Calculated properties

DFT-r2SCAN predicts that Pt<sub>2</sub>IrO<sub>6</sub> [Pnnm, orthorhombic] (remark: the magnetic order is undecided) has a largest atomic moment of 0.39 μB, a magnetisation of 0.00 T, a size of the spin polarisation at Fermi level of 0.00 % and a lead of parallel spins over the best other order of -3 meV per magnetic atom. DFT-r2SCAN gives CaCuZnMnSe4 [#8] a density of 4.84 g/cm³, an energy above competing phases of 28 meV/atom, a cohesive energy of 3.65 eV/atom and a states at Fermi level of 0.16 per eV per atom. DFT-r2SCAN gives BaRu2O5 [P-3m1] a volume of 12.7 Å³/atom. In the lab, Li2O (Fm-3m) shows a formation enthalpy of -142.3 kcal/mol (298 K). DFT-r2SCAN predicts that Li<sub>2</sub>O (lithium oxide) [P-62m, hexagonal] has an energy of formation of -1.87 eV/atom. r2SCAN+rVV10 gives the (10-2) surface of Mg<sub>2</sub>(BO<sub>3</sub>)(OH) [P2<sub>1</sub>, monoclinic] a surface energy of 0.89 J/m2. DFT-r2SCAN predicts that CoGe7 [P-43m] has a largest atomic moment of 1.43 μB, a magnetisation of 0.00 T, a size of the spin polarisation at Fermi level of 0.00 % and a lead of parallel spins over the best other order of -5 meV per magnetic atom. DFT-r2SCAN gives BaSrIn2Se5 [Pna21] an energy of formation of -1.44 eV/atom. r2SCAN+rVV10, harmonic gives YB<sub>3</sub>O<sub>6</sub> (yttrium metaborate) [P-1, triclinic] a lowest optical phonon at Γ (negative if imaginary) by r2SCAN of 103 cm⁻¹, a highest phonon at Γ without the LO shift by r2SCAN of 1461 cm⁻¹, a lowest phonon among the waves that double the cell (negative if imaginary) by r2SCAN of 56 cm⁻¹, a most imaginary phonon (negative, or 0 if there is none) by r2SCAN of 0 cm⁻¹, a top of the phonon spectrum by r2SCAN of 1580 cm⁻¹ and a mean phonon frequency by r2SCAN of 615 cm⁻¹. DFT-r2SCAN predicts that Gd2NbO5 [Cm] has a volume of 14.2 Å³/atom. DFT-r2SCAN predicts that SrTa<sub>2</sub>P<sub>2</sub> [I4/mmm, tetragonal] has a density of 8.24 g/cm³, a cohesive energy of 5.77 eV/atom and a states at Fermi level of 0.358 per eV per atom. r2SCAN+U gives Cr4O7 [P-1] an energy of formation of -2.20 eV/atom. DFT-r2SCAN predicts that Ni<sub>2</sub>TaSi [I4/mmm, tetragonal] has an energy of formation of -0.36 eV/atom. PET-MAD, harmonic, on a structure that the potential relaxed and DFT didn't predicts that Cu<sub>5</sub>GaO<sub>3</sub>S [P2<sub>1</sub>/c, monoclinic] has a lowest optical phonon at Γ (negative if imaginary) by a learned potential of 12 cm⁻¹, a highest phonon at Γ without the LO shift by a learned potential of 733 cm⁻¹, a lowest phonon among the waves that double the cell (negative if imaginary) by a learned potential of 6 cm⁻¹, a most imaginary phonon (negative, or 0 if there is none) by a learned potential of 0 cm⁻¹, a top of the phonon spectrum by a learned potential of 733 cm⁻¹ and a mean phonon frequency by a learned potential of 267 cm⁻¹. DFT-r2SCAN gives CrAgAl<sub>2</sub> [Pmm2, orthorhombic] a net moment of 0.02 μB/atom. DFT-r2SCAN predicts that Sc<sub>3</sub>Ti<sub>5</sub>Ni<sub>8</sub> [Pm-3m, cubic] has a bulk modulus of 139 GPa. DFT-r2SCAN predicts that HoNiPb<sub>5</sub> [P2<sub>1</sub>/m, monoclinic] has an energy of formation of -0.09 eV/atom. DFT-HSE06 predicts that PdAs<sub>2</sub>O<sub>6</sub> (palladium metaarsenate) [P-31m, trigonal] has a volume of 10.5 Å³/atom. r2SCAN+U predicts that CaScGaO<sub>4</sub> [P2<sub>1</sub>2<sub>1</sub>2<sub>1</sub>, orthorhombic] (non-spin-polarized) has a volume of 11.5 Å³/atom. r2SCAN+rVV10 gives the (110) surface of TlPb<sub>2</sub>BiSe<sub>4</sub> [P4/mmm, tetragonal] a work function of 3.97 eV. DFT-r2SCAN gives HgTeS<sub>3</sub> [P2<sub>1</sub>, monoclinic] an energy of formation of -0.02 eV/atom. DFT-r2SCAN gives K<sub>6</sub>Sr<sub>2</sub>Ti<sub>3</sub>Ru<sub>4</sub>TeO<sub>24</sub> [R-3m, rhombohedral] an energy of formation of -2.06 eV/atom. r2SCAN+rVV10 gives NiSb<sub>2</sub>Te<sub>5</sub> [P3, trigonal] a density of 6.59 g/cm³, an energy above competing phases of 49 meV/atom, a cohesive energy of 3.00 eV/atom and a states at Fermi level of 0.24 per eV per atom. DFT-r2SCAN gives B<sub>6</sub>P (boron subphosphide) [Cmce, orthorhombic] a volume of 9.1 Å³/atom. DFT-r2SCAN predicts that FeIrGa [C2/m] has a self-consistent anisotropy field in r2SCAN of 13.8 T, a self-consistent magnetic hardness κ in r2SCAN of 2.77, a self-consistent bound on the energy product in r2SCAN of 161 kJ/m³ and a magnetisation μ0M in r2SCAN of 0.90 T.